atomic S adsorbed on α-cristobalite SiO2(101) with 2.4 OSiMe3 and 2.4 OH per nm² (coverage 0.61 per nm², reacted: CH3S (with CH3 from the surface, on Si)) was studied in ωB97M-V//r2SCAN+rVV10 (remark: not checked against measurements; one of several forms of this termination; other products may be lower), where its reactive adsorption energy relative to the gas-phase molecule (negative = exothermic) equals -3.22 eV.
An O atom (bonded to 3 Rh of the surface) of reacted O3 (split into O (on Rh) and O2 (on Rh)) on clean (111) surface of rhodium (coverage 1.01 per nm²) was studied in r2SCAN on r2SCAN+rVV10 geometries (remark: other products may be lower), where its Q_Bader of O (ground state) equals -0.74 e, its net Bader charge of the core-ionized oxygen atom, core-hole charge included equals -0.61 e and its number of electrons gained by the adsorbate on core-hole formation from Bader analysis, which overestimates the charge transfer equals 0.88.
An O atom (bonded to 2 Si at 1.63 to 1.66 Å with an angle of 145°; 2.5 Å from the defect's centre; 0.1 Å into the Si from the interface) at a regular Si-Si bond with added S (charge 0; 1.5 Å into the Si from the interface) in a stack of Si(001) with an overlayer of SiO2 (model 3) was studied in HSE06 ΔSCF (remark: atoms' shifts narrowly missed their lab check; one small model of the interface), where its O 1s chemical shift relative to the same atom in the absence of the defect equals 0.43 eV.
Within rev-vdW-DF2, the band of the C-C stretch of CH3 bonded to C (mixed with the skeletal bend at Ru bonded to C and 9 Ru; one mode per cell) at the reacting site before the step Et* + H* → C2H6 (earlier: C2H6 dissociates at a bond to H) on bare Ru(0001) (1.0 nm² cell) (remark: such values missed their lab check in r2SCAN+rVV10) is found to have a harmonic frequency of 951 cm-1.